atomic N adsorbed on bare Si(111), with adatoms and rest atoms (2×2) (coverage of 0.65 nm⁻²) was studied in r2SCAN+rVV10 (remark: some Bader basins are ill defined), where its total Bader charge summed over the adsorbate atoms, net of nuclear charge equals -2.16 e.